With PET-OMat-S+D3(BJ) (machine-learned potential), we obtain for cubic Ba$_{2}$ZrPdO$_{6}$ (Fm-3m) a bulk modulus of 151 GPa.
With MACE-MPA-0 (machine-learned potential), we obtain for YTa2Ge2 (I4/mmm) a bulk modulus of 133 GPa.
With PET-OMat-S (machine-learned potential), we obtain for tetragonal YNiP$_{2}$ (I-4m2) a bulk modulus of 120 GPa.
With GGA-PBEsol, we obtain for orthorhombic Ga$_{3}$AlP$_{2}$Sb$_{2}$ (Pmm2) a bulk modulus of 65 GPa.
With MACE-MPA-0 (machine-learned potential), we obtain for orthorhombic Ti$_{2}$Cr$_{2}$CN (Imma) a bulk modulus of 245 GPa.
Calculations on delafossite AgAlO$_{2}$ (R-3m) (at 3 GPa) with PET-OMAD-S (machine-learned potential) yield a bulk modulus of 179 GPa.
Calculations on tetragonal In$_{4}$RhCu (I422) with GGA-PBEsol yield a bulk modulus of 94 GPa.
Calculations on triclinic ordered CaAs$_{0.25}$P$_{2.75}$ (P1) with GGA-PBEsol yield a bulk modulus of 34 GPa.
With LDA, we obtain for cubic SrBaAgBi (F-43m) a bulk modulus of 38 GPa.
With GGA-PBEsol, we obtain for Cs2AsBr5 (I4mm) a bulk modulus of 10 GPa.
Calculations on tetragonal TiAgAl$_{5}$ (P4/mmm) with EAM (force field) yield a bulk modulus of 86 GPa.
Calculations on orthorhombic Au$_{3}$In$_{4}$ (Cmmm) with PET-OMAD-S (machine-learned potential) (remark: doubtful: it relaxed to a cell whose proportions differ from the given one's by over 8%) yield a bulk modulus of 61 GPa.